HSE06 hybrid DFT predicts that a neutral Ga vacancy (next to 4 Ga and 7 Ti) in Ti3CuGa3 in C2/m (42-atom cell) has a density of states within about 0.4 eV of the Fermi level of 0.504 states/eV per atom.
TM gives NbW₂MoTe₈ in #156 a density of states within about 0.4 eV of the Fermi level of 0.319 states/eV per atom.
GGA-PBEsol predicts that CaRhAl₅ in #123 has a density of states within about 0.4 eV of the Fermi level of 0.352 states/eV per atom.
HISS predicts that Ba₈AuAg₃ in #166 has a density of states within about 0.4 eV of the Fermi level of 0.887 states/eV per atom.
GGA-PBEsol gives IrPtSi in F-43m a density of states within about 0.4 eV of the Fermi level of 0.319 states/eV per atom.
r2SCAN meta-GGA predicts that a neutral Al interstitial in Y2Ni3AlSi4 in P-4m2 (30-atom cell) has a density of states within about 0.4 eV of the Fermi level of 0.278 states/eV per atom.
BEEF-vdW gives CsCl-type PdIn a density of states within about 0.4 eV of the Fermi level of 0.393 states/eV per atom.
r²SCAN+rVV10 gives CoAuCuSn3 in P-3m1 a density of states within about 0.4 eV of the Fermi level of 0.471 states/eV per atom.
HSE06 hybrid DFT gives a neutral Mo-on-Al antisite (next to 8 Al and 4 Mo) in Mo4NiCuAl10 in Pmmm (32-atom cell) a density of states within about 0.4 eV of the Fermi level of 0.226 states/eV per atom.
r2SCAN meta-GGA gives a neutral V_Ni center (site 3 of 5) in TaNi₁₄Ga in #123 (32-atom supercell) a density of states within about 0.4 eV of the Fermi level of 0.959 states/eV per atom, a spin polarisation near the Fermi level of -63.45 %, a net spin moment of the cell of 12.81 μB and a largest spin moment on one atom of 0.997 μB.
rev-vdW-DF2 gives a neutral Ni vacancy in Sc2Ni3Si in P63/mmc (36-atom cell) a density of states within about 0.4 eV of the Fermi level of 0.658 states/eV per atom.
MS0 predicts that GeSi₇ in #166 has a density of states within about 0.4 eV of the Fermi level of 0.445 states/eV per atom.
r²SCAN+SOC gives Ti₃InN₂ in #194 a density of states within about 0.4 eV of the Fermi level of 0.510 states/eV per atom.
GGA-PBEsol predicts that a Ge_Bi center (site 2 of 2) in rhombohedral BaBiO₃ (1 in every 6 substituted) has a density of states within about 0.4 eV of the Fermi level of 0.114 states/eV per atom.
r2SCAN meta-GGA gives a Sc_Gd center in GdLa₃O in #65 (1 in every 6 substituted) a density of states within about 0.4 eV of the Fermi level of 0.888 states/eV per atom, a spin polarisation near the Fermi level of -0.47 %, a net spin moment of the cell of 7.341 μB and a largest spin moment on one atom of 8.047 μB.
HISS gives Zr₂Nb₂CN in #99 a density of states within about 0.4 eV of the Fermi level of 0.416 states/eV per atom.
GGA-PBEsol predicts that a neutral Liᵢ center in Sr₂IrPdO₆ in #2 (30-atom supercell) has a density of states within about 0.4 eV of the Fermi level of 0.418 states/eV per atom, a spin polarisation near the Fermi level of -30.22 %, a net spin moment of the cell of 7.402 μB and a largest spin moment on one atom of 0.961 μB.
r²SCAN+rVV10 gives V3Al in Pm-3n a density of states within about 0.4 eV of the Fermi level of 1.215 states/eV per atom, a spin polarisation near the Fermi level of -13.30 % and a largest spin moment on one atom of 0.446 μB.
rVV10 gives Pt3S3TeSe2 in Cm a density of states within about 0.4 eV of the Fermi level of 0.238 states/eV per atom, a shear modulus (Hill average) of 29.40 GPa, a Young's modulus (Hill average) of 73.44 GPa, a highest zone-centre vibration of the computed cell of 320.1 cm⁻¹, an energy of mixing from PtSSe and PtSTe in the Cm structure of -2.206 meV/atom and a Poisson's ratio (Hill average) of 0.249.
PBEsol+U predicts that As substituting for P (6-fold site) in LaCo5P3 in Cmcm (1 in 12) has a density of states within about 0.4 eV of the Fermi level of 0.604 states/eV per atom.
GGA-PBEsol gives a neutral V_Sr center in Sr₂InSn in #225 (32-atom supercell) a density of states within about 0.4 eV of the Fermi level of 0.580 states/eV per atom.
GGA-PBEsol predicts that Zr₅Pt₃ in #193 has a density of states within about 0.4 eV of the Fermi level of 1.091 states/eV per atom.
HSE06 hybrid DFT predicts that a Re_Ir center in IrGe₄ in #152 (1 in every 6 substituted) has a density of states within about 0.4 eV of the Fermi level of 0.239 states/eV per atom.
vdW-DF2 gives a W_V center (site 3 of 3) in V₁₀Si₆C in #162 (1 in every 20 substituted) a density of states within about 0.4 eV of the Fermi level of 0.727 states/eV per atom.
OFR2 predicts that a Sn_Ir center in TiIrSi in #62 (1 in every 8 substituted) has a density of states within about 0.4 eV of the Fermi level of 0.591 states/eV per atom.
r2SCAN meta-GGA gives a Ga_Al center in Co₃Al₂Si in #123 (1 in every 8 substituted) a density of states within about 0.4 eV of the Fermi level of 0.320 states/eV per atom, a spin polarisation near the Fermi level of 49.42 %, a net spin moment of the cell of 5.876 μB and a largest spin moment on one atom of 0.691 μB.
mBEEF gives a Pt_Ni center in NbIrNiZn in #119 (1 in every 8 substituted) (remark: doubtful: the average over energy may be far from the value at the Fermi level itself, and can even change the other way) a density of states within about 0.4 eV of the Fermi level of 0.514 states/eV per atom.
r2SCAN meta-GGA gives Ba₃Dy₂O₅Cl₂ in #69 a density of states within about 0.4 eV of the Fermi level of 0.178 states/eV per atom, a spin polarisation near the Fermi level of -100 % and a largest spin moment on one atom of 4.830 μB.
HSE06 hybrid DFT predicts that an In_Sn center in Ni₁₀Sn₃ in #176 (1 in every 6 substituted) has a density of states within about 0.4 eV of the Fermi level of 0.639 states/eV per atom.
HSEsol predicts that a Ge_Ga center (4-fold site) in BaGa₄ in #139 (1 in every 20 substituted) has a density of states within about 0.4 eV of the Fermi level of 0.208 states/eV per atom.
r²SCAN+SOC gives a Ba_Sr center (11-fold site) in Sr₃Sn₄Sb in #140 (1 in every 12 substituted) a density of states within about 0.4 eV of the Fermi level of 0.446 states/eV per atom.
WC predicts that a neutral V_Al center in Mn₂Au₃Al in #99 (24-atom supercell) has a density of states within about 0.4 eV of the Fermi level of 0.373 states/eV per atom, a spin polarisation near the Fermi level of -17.43 %, a net spin moment of the cell of 33.68 μB and a largest spin moment on one atom of 4.234 μB.